| compound | symmetry | method | density ρ [g/cc] | mean nearest-neighbor separation [Å] | cell parameter a [Å] | length of lattice vector c [Å] | mean distance between the lead site and the 6 closest atoms [Å] |
|---|---|---|---|---|---|---|---|
| PbTiN2 | R-3m | GGA-PBE | 8.886 | 2.265 | 3.194 | 17.97 | 2.666 |